La2BiV2O8(AsO4) (space group C2/c, monoclinic) by r2SCAN meta-GGA => formation enthalpy -2.66 eV per atom
NaBiTeSe (space group R3m, rhombohedral), temperature: 900, bands: hse06, carriers: holes, doping: 19 by AMSET without the carriers' screening of phonons (r2SCAN's bands fitted to HSE06's, with spin-orbit coupling) => p-type Seebeck coefficient S (10¹⁹ cm⁻³, 900 K, AMSET) 583 uV/K, maximum p-type power factor at 900 K from AMSET 14.8 μW/(cm K²), (S²σ)_max for hole doping along the highest-PF axis (AMSET, T = 900 K) 18.1 μW/(cm K²), AMSET peak σS² along the most favorable axis divided by σS² along the least favorable axis at equal p-type doping and 900 K 2.2, peak p-type ZT at 900 K with an assumed lattice thermal conductivity 0.95
MgCo2As2O8 (space group C2/m, monoclinic), temperature: 300 by Boltzmann equation in PET-OMat, on a structure that the potential relaxed and DFT didn't => average κ_L at 300 K (MLIP, BTE) 7.85 W m⁻¹ K⁻¹, largest principal value of the lattice thermal conductivity tensor at 300 K (machine learning interatomic potential, phonon BTE) 8.58 W m⁻¹ K⁻¹, κ_L along the lowest-κ direction at 300 K (MLIP, BTE) 7.47 W m⁻¹ K⁻¹, lattice thermal conductivity anisotropy ratio κ_max/κ_min at 300 K (BTE, machine-learned potential) 1.15, Tr(κ_L)/3 of the isotope-pure crystal at 300 K from the phonon Boltzmann equation with an ML interatomic potential 7.86 W m⁻¹ K⁻¹, mode-averaged relative phonon linewidth ⟨Γ/ω⟩ (MLFF + BTE, 300 K) 1.70 %
ThSn2O6 (space group C2/m, monoclinic) by HSE06 hybrid DFT => V/N 14.4 Å³ per atom
Cu2Mg2Hg3CdGa2Te10 (space group C2, monoclinic) by r2SCAN+rVV10 => V/N 31.2 Å³ per atom
Sc2Ti5Ge2N10 (space group P2/m, monoclinic) by r2SCAN+rVV10 => magnetic moment 0.00 μB/atom
InB3O6 (space group R-3, rhombohedral) by r2SCAN meta-GGA => formation enthalpy -2.34 eV per atom
LiScS2 (space group R-3m, rhombohedral) by r2SCAN meta-GGA => shear modulus G 39 GPa, elastic modulus 97 GPa
Ba10Mg2Al2RuTa2W3O30 (space group Immm, orthorhombic) by r2SCAN+U => magnetic moment 0.00 μB/atom
Ba13La2Ti16O48 (space group R3m, rhombohedral) by r2SCAN meta-GGA => maximum longitudinal piezoelectric constant e_33 7.99 C m⁻², largest d_33 over all crystal orientations 225.6 pC/N, maximum longitudinal piezoelectric voltage coefficient 94.7 mV m/N, highest piezoelectric charge constant in shear 456.6 pC/N, d_h 29.4 pC/N, highest piezoelectric coupling k² for thickness-longitudinal vibration 46.2 %
NbV2O6 (space group Pc, monoclinic) by r2SCAN+U => V/N 10.7 Å³ per atom
BaSrHgGe (space group F-43m) by r2SCAN meta-GGA => calculated band gap 0.09 eV
Be3Al2GeSe4 (space group C2, monoclinic), (2 0 -1) slab by r2SCAN+rVV10 => surface energy γ 0.73 J/m2
Ag6Sn3Ge3Si4P12 (space group Cm, monoclinic) by HSE06 hybrid DFT => calculated E_g^dir 0.62 eV
PbGeTeSe (space group Pmn2_1, orthorhombic) by HSE06 hybrid DFT => calculated E_g^dir 1.08 eV
Li6Cd5SnSb4 (space group I-4, tetragonal) by r2SCAN meta-GGA => formation enthalpy -0.45 eV per atom